DFT results

Task: estimate the r²SCAN+rVV10 result for Heusler Ba2HgSn.
Answer: bulk modulus 30 GPa

Task: estimate the r2SCAN result for Ba3Gd4O9 (space group R32, No. 155) (remark: the magnetic order is undecided).
Answer: largest atomic moment 6.83 μB, magnetisation 0.00 T and lead of parallel spins over the best other order -2 meV per magnetic atom